ZnBeSe2 (I-42d), applied [110]–[001] shear of +1.5%; DFT (PBEsol); theoretical direct band gap 2.472 eV
CdGeN2 (I-42d), +0.8% biaxial strain in the (001) plane; PBEsol+D3(BJ); theoretical E_gap 0.79 eV
ordered Ti3In0.5Ga0.5 (P-6m2), lattice fixed to that of Ti6InBi; SCAN+rVV10; density of states within about 0.2 eV of the Fermi energy 0.901 states/eV per atom
VMoN (P4/nmm), lattice fixed to that of NbMoN; r2SCAN meta-GGA; mean nearest-neighbor separation 2.112 Å; mean distance between the vanadium site and the 5 closest atoms 2.189 Å
BaPbMgO2Br2 (Cm); DFT (PBEsol); atomic volume 22.7 Å3/atom
MgZr2Au3 (P4/mmm); r2SCAN meta-GGA; lowest q = 0 optical phonon frequency ν_opt (minus sign if imaginary) 56.91 cm^-1
TlInCd2F4Cl2 (I4mm), at 1 GPa; HSE06 hybrid DFT; theoretical direct band gap 3.321 eV
ZrTaSnSe6 (P3m1); HSE06+D3(BJ); atomic volume 22.8 Å3/atom
IrAsS (Pca21); DD-r²SCANH; theoretical E_gap 2.06 eV
ordered Mg0.2Cd0.4Zn0.4Se (R3m); DFT (PBEsol) (remark: without LO-TO splitting); maximum zone-center phonon frequency (no LO-TO splitting) 309 cm^-1
Ca3As2P (P-62m), uniaxial strain ∥ [0001]: -0.75%; SevenNet-0 (machine-learned potential); strain-induced change in total energy 0.253 meV/atom; uniaxial stress (tension positive) -0.414 GPa
Zr2Ti3Ir (R-3m); SevenNet-0 (machine-learned potential); lowest q = 0 optical phonon frequency ν_opt (minus sign if imaginary) 32.96 cm^-1
TaWCN (Pm); MACE-MPA-0 (machine-learned potential); lowest q = 0 optical phonon frequency ν_opt (minus sign if imaginary) 98.36 cm^-1
ordered Sn0.25Ge0.75 (R3m), +1% equibiaxial strain in (0001); PBEsol+D3; density of states within about 0.2 eV of the Fermi energy 0.071 states/eV per atom
Mo2IrNi (Pmmm); MACE-MPA-0 (machine-learned potential); compression modulus 270 GPa
Lu4N2Te2Se (C2/m); DFT (PBEsol); compression modulus 69 GPa
GdCuOSe (P4/nmm), uniaxial strain ∥ [100]: +0.75%; DFT (PBEsol); magnetization M 1.75 μB per atom
Ga3NAs2 (P3m1); PET-OMat-S (machine-learned potential); lowest q = 0 optical phonon frequency ν_opt (minus sign if imaginary) 38.92 cm^-1
MgCdZn2Te3S (Cm); DFT (PBEsol) (remark: doubtful); mean clamped-ion dielectric constant 7.721; mean long-wavelength refractive index 2.779
WMo3N4 (P3m1); DFT (PBEsol); atomic volume 11.5 Å3/atom
LiZrAsO5 (C2/c); DFT (PBEsol) (remark: without LO-TO splitting); maximum zone-center phonon frequency (no LO-TO splitting) 904 cm^-1
ordered MoS0.5Se1.5 (P-3m1); r²SCAN+rVV10; theoretical density 6.385 g/cm3; mean nearest-neighbor separation 2.493 Å; a-axis lattice constant 6.533 Å; unit-cell parameter c 6.486 Å; mean distance between the molybdenum site and the 6 closest atoms 2.514 Å
AgCd2GaTe4 (Pmn2_1); DFT (PBEsol); hole eff. mass (directional harmonic avg.) 0.150 m₀; G_VRH 15.45 GPa; E_Hill 41.53 GPa; Hill-averaged Poisson ratio 0.344; polycrystalline longitudinal sound velocity 3.310 km s⁻¹
SnSi5C6 (P31m); GW (G0W0@r²SCAN); theoretical E_gap 3.26 eV